1. titanium tantalum carbide TiTaC [I41md]: SevenNet-l3i5 (machine-learned potential) lowest optical phonon at the zone centre (negative if imaginary) 118.0 cm⁻¹
2. yttrium aluminum indium oxide YAl2InO6 [R-3]: DFT (PBEsol) bulk modulus 154 GPa
3. CaF2 [Fm-3m]: AFQMC bulk modulus 87 GPa; vs lab value: bulk modulus = 86.3 GPa (fluorite, 298 K, adiabatic)
4. Ba2As [Fm-3m]: hybrid DFT (HSE06) energy of formation -1.03 eV/atom
5. copper zirconium arsenide CuZr2As3 [P-4m2]: DFT (r2SCAN) volume 18.4 Å³/atom
6. alpha-cristobalite SiO2 [P41212], uniaxial [001] strain of +2%: TPSS calculated band gap 6.01 eV; vs lab value: unstrained SiO2 (phase not stated): band gap = 9.0 eV (indirect)
7. Na-Ba-Bi compound NaBaBi [P4/nmm]: PET-OMat-S (machine-learned potential) bulk modulus 22 GPa
8. zinc aluminum indium oxide Zn2Al3InO8 [R-3m]: r2SCAN+D4 static permittivity 9.6
9. Ba-Pt-Au compound BaPt4Au [P-6m2]: RPA@r2SCAN energy of formation -0.50 eV/atom
10. scheelite WSrO4: DFT (r2SCAN) volume 14.7 Å³/atom
11. GeSn2Si [Cm]: hybrid DFT (HSE06) energy of formation 0.20 eV/atom
12. barium zinc bismuth phosphide Ba2Zn4Bi3P [C222]: DFT (PBEsol) (remark: doubtful) density of states within about 0.2 eV of the Fermi level 0.236 states/eV per atom